Calculated properties

At the r²SCAN level, O9 Os3 Rb1 in P6/mmm shows a nearest neighbours (Os–O) of 1.86 Å and a nearest neighbours (Rb–O) of 3.21 Å.
According to r²SCAN, Nb3 Sn2 Ti2 in C2/m has a nearest neighbours (Nb–Nb) of 2.79 Å, a nearest neighbours (Ti–Nb) of 2.85 Å and a nearest neighbours (Nb–Sn) of 2.91 Å.
According to r²SCAN, H6 K1 Rb2 Sc1 in Fm-3m has a nearest neighbours (Sc–H) of 1.99 Å, a nearest neighbours (K–H) of 2.57 Å and a nearest neighbours (Rb–H) of 3.24 Å.
According to r2SCAN+U+rVV10, I6 Mn1 Rb1 V1 in C2 has a nearest neighbours (V–I) of 2.76 Å, a nearest neighbours (Mn–I) of 2.88 Å and a nearest neighbours (Rb–I) of 3.57 Å.
At the r²SCAN level, Ac1 Li1 Mg1 Pt2 in I-4m2 shows a nearest neighbours (Li–Pt) of 2.69 Å, a nearest neighbours (Mg–Pt) of 2.69 Å and a nearest neighbours (Ac–Pt) of 3.22 Å.
At the r²SCAN level, N3 P1 Ti1 in C2/c shows a nearest neighbours (P–N) of 1.61 Å and a nearest neighbours (Ti–N) of 1.96 Å.
At the r²SCAN level, Ag1 Mg1 Sc4 Zn2 in R-3m shows a nearest neighbours (Sc–Ag) of 2.85 Å, a nearest neighbours (Sc–Zn) of 2.87 Å and a nearest neighbours (Sc–Mg) of 2.99 Å.
According to r²SCAN, Co1 Ir1 Mn6 in Cmmm has a nearest neighbours (Mn–Co) of 2.56 Å, a nearest neighbours (Mn–Mn) of 2.62 Å and a nearest neighbours (Mn–Ir) of 2.63 Å.
At the r²SCAN level, Cu1 Ga1 S4 Sn1 in I-4 shows a nearest neighbours (Ga–S) of 2.29 Å, a nearest neighbours (Cu–S) of 2.31 Å and a nearest neighbours (Sn–S) of 2.43 Å.
According to r2SCAN+rVV10, RbKCaCl4 in I4mm has a nearest neighbours (Ca–Cl) of 2.64 Å, a nearest neighbours (K–Cl) of 3.07 Å and a nearest neighbours (Rb–Cl) of 3.12 Å.
According to r²SCAN, Mn2 Ni1 Pt1 Sb2 in R3m has a nearest neighbours (Mn–Ni) of 2.53 Å, a nearest neighbours (Ni–Sb) of 2.53 Å and a nearest neighbours (Mn–Pt) of 2.65 Å.
According to r2SCAN+rVV10, Rb2 Te3 Tl2 in C2/m has a nearest neighbours (Tl–Te) of 2.93 Å and a nearest neighbours (Rb–Te) of 3.62 Å.
At the r²SCAN level, La3 Pt4 Zn2 in C2/m shows a nearest neighbours (Pt–Zn) of 2.55 Å and a nearest neighbours (La–Pt) of 3.00 Å.
At the r2SCAN+U+rVV10 level, Br6 Cr1 U1 in C2/m shows a nearest neighbours (Cr–Br) of 2.56 Å and a nearest neighbours (U–Br) of 2.71 Å.
According to r2SCAN+rVV10, Ga4 I5 Li1 in I4 has a nearest neighbours (Li–I) of 2.97 Å and a nearest neighbours (Ga–I) of 3.15 Å.
At the r²SCAN level, Co1 Hf1 Ir1 in Imma shows a nearest neighbours (Co–Co) of 2.43 Å, a nearest neighbours (Co–Ir) of 2.52 Å and a nearest neighbours (Hf–Co) of 2.87 Å.
At the r²SCAN level, F8 La2 Pb1 in C2/m shows a nearest neighbours (La–F) of 2.38 Å and a nearest neighbours (Pb–F) of 2.52 Å.
According to r²SCAN, hcp Sn in P63/mmc has a nearest neighbours (Sn–Sn) of 3.34 Å.
At the r2SCAN+rVV10 level, Br5 Eu1 Rb2 in Pnma shows a nearest neighbours (Eu–Br) of 2.88 Å and a nearest neighbours (Rb–Br) of 3.38 Å.
According to r²SCAN, Ca3 O1 Se2 in C2/c has a nearest neighbours (Ca–O) of 2.18 Å and a nearest neighbours (Ca–Se) of 2.95 Å.
According to r²SCAN, Hf2 S4 Ti1 in C2/m has a nearest neighbours (Ti–S) of 2.49 Å and a nearest neighbours (Hf–S) of 2.53 Å.
At the r²SCAN level, TiFeNiSn in F-43m shows a nearest neighbours (Fe–Sn) of 2.64 Å, a nearest neighbours (Ti–Fe) of 2.64 Å and a nearest neighbours (Ti–Ni) of 2.64 Å.
At the r²SCAN level, Au3 La2 Sn1 in Pmm2 shows a nearest neighbours (Au–Sn) of 2.74 Å, a nearest neighbours (Au–Au) of 2.78 Å and a nearest neighbours (La–Au) of 3.25 Å.
At the r²SCAN level, Cu1 Ru4 Zr5 in P4/mmm shows a nearest neighbours (Zr–Ru) of 2.82 Å and a nearest neighbours (Zr–Cu) of 2.83 Å.
At the r²SCAN level, Ag1 Cu1 Mg6 in I4/mmm shows a nearest neighbours (Mg–Ag) of 2.78 Å, a nearest neighbours (Mg–Cu) of 2.78 Å and a nearest neighbours (Mg–Mg) of 3.07 Å.
According to r²SCAN, Ir1 Mg1 Nb1 Ni1 in F-43m has a nearest neighbours (Mg–Ir) of 2.68 Å, a nearest neighbours (Mg–Ni) of 2.68 Å and a nearest neighbours (Nb–Ni) of 2.68 Å.
At the r²SCAN level, F12 La1 Rb2 Zn3 in R-3m shows a nearest neighbours (Zn–F) of 1.96 Å, a nearest neighbours (La–F) of 2.44 Å and a nearest neighbours (Rb–F) of 2.72 Å.
According to r²SCAN, TiV2As3 in Pmc21 has a nearest neighbours (V–As) of 2.41 Å and a nearest neighbours (Ti–As) of 2.63 Å.
At the r2SCAN+U level, Ac1 O5 Pu1 in Immm shows a nearest neighbours (Pu–O) of 1.86 Å and a nearest neighbours (Ac–O) of 2.50 Å.
According to r²SCAN, Al2 Hf1 Mn1 in P4/mmm has a nearest neighbours (Hf–Al) of 2.86 Å and a nearest neighbours (Mn–Al) of 2.86 Å.
According to r²SCAN, Hf2Cr3Al in R-3m has a nearest neighbours (Cr–Cr) of 2.60 Å, a nearest neighbours (Cr–Al) of 2.63 Å and a nearest neighbours (Hf–Cr) of 3.03 Å.
At the r²SCAN level, SrPtZn2 in R-3m shows a nearest neighbours (Pt–Zn) of 2.56 Å and a nearest neighbours (Sr–Zn) of 3.16 Å.